Computed values

La3RuSn in Fmmm, orthorhombic by DFT (r2SCAN) → mass per unit volume 7.457 g/cm^3, average distance from each atom to its closest neighbor 2.972 angstrom, unit cell dimension a 6.931 angstrom, b lattice parameter 10.02 angstrom, cell length c 16.32 angstrom, mean first-shell distance at the Sn site 2.859 angstrom
Cd2Zn2Se3Te in C2, monoclinic, +0.5% biaxial strain in the (001) plane by evGW0@r²SCAN → calculated band-gap energy 1.8 eV
TiCo4Cu in F-43m, cubic, on the lattice of TiCo4Pt by revTPSS (remark: doubtful) → magnetic moment 0.8 μB/atom
Ti2RhAl5 in C2/m, monoclinic by hybrid DFT (HSE06) → V/N 15 Å³ per atom